Compound; Space group; System; Theory; Remark; Result
TlCs2Sb; Imm2, No. 44; silicon at the antimony position, 1 in every 9 substituted; DFT-HSE06; doubtful; theoretical electronic gap between occupied and empty levels 0.000 eV
Y6C2NTe3; -; (010) slab, ~11 Å slab cut parallel to the {11-20} planes of the hexagonal parent structure; DFT-PBEsol; -; workfunction 3.30 eV
RuK2Br6; C2/m, No. 12; -; PET-OMat-S (machine-learned potential); -; formation enthalpy -1.09 eV/atom
PtBa2As2; C2/m, No. 12; -; DFT-PBEsol; -; density of states within about 0.4 eV of the Fermi energy 0.451 states/eV per atom